Simulation summary

amorphous InGaZnO4, O atom (bonded to 1 In and 2 Ga; to 1 In and 3 Ga without the defect; 1.86 Å from the defect) at an O vacancy holding one H (charge +1; as H on metal; the missing O was bonded to 2 Ga and 1 Zn; nearest metals Zn at 2.2 Å, Ga at 2.2 Å, Ga at 2.4 Å, Zn at 2.8 Å and Ga at 3.2 Å) by LAK on r²SCAN geometries (remark: such values missed their lab check; a learned potential made the glass) → C_Q(¹⁷O) -4.44 MHz